Calculated properties

With RPBE, we obtain for substitutional potassium at the Σ7 (321)[-111] symmetric tilt grain boundary of fcc Au (one K atom per 0.32 nm² of boundary, pulled along its normal at 0 K with the lateral lattice held, 44-site bicrystal 5.1 Å across at its narrowest with boundaries 12 Å apart) (remark: not checked against measurements; a rearranged structure's, as it gave way in part first, so it may depend much on the loading steps; usually a few % past an instability) a maximum normal stress in a first-principles tensile test of 4.6 GPa.
With DFT (PBEsol), we obtain for Mn segregated to a substitutional site at the Σ5 (210)[001] STGB in fcc Cu (one Mn atom per 0.14 nm² of boundary, pulled along its normal at 0 K with the lateral lattice held, 30-site bicrystal 3.6 Å across at its narrowest with boundaries 12 Å apart) (remark: not checked against measurements; usually a few % past an instability) a maximum normal stress in a first-principles tensile test of 20.5 GPa.